Computed values

compound & space group & system & theory & remark & energy of substitution [eV] \\
\hline
BeCd4Te5 & Cm & Se substituting for Te (next to 1 Be), 1 in 15 & HSE06 & doubtful: it includes the strain energy of another functional's geometry & -0.38 \\
yttrium orthovanadate & No. 141 & vanadium-site Zn, 1 out of 8 & LDA & doubtful: it includes the strain energy of another functional's geometry & 10.80 \\
Ta$_2$Fe$_3$Ni & No. 166 & Ta-site W, 1 out of 8 & SevenNet-0 (machine-learned potential) & - & 0.30 \\
ordered Ge$_{0.75}$Si$_{0.25}$ & No. 11 & Ge-site Ga (site 4 of 6), 1 out of 24 & MACE-MPA-0 (machine-learned potential) & - & 0.17 \\
Ta$_2$Nb$_5$ & No. 12 & Nb-site Mo (next to 9 Nb and 5 Ta), 1 out of 20 & r2SCAN+SOC & doubtful: it includes the strain energy of another functional's geometry & -0.22 \\
Y$_3$SnTe$_2$ & No. 15 & Te-site Se (site 2 of 2), 1 out of 12 & PET-OMat-S (machine-learned potential) & - & -0.66 \\
InCoSb & No. 216 & Co-site Ni, 1 out of 8 & PBEsol & - & -0.53 \\
InGa$_2$AlP$_4$ & No. 82 & Al-site Sn, 1 out of 5 & PBEsol & - & 2.06 \\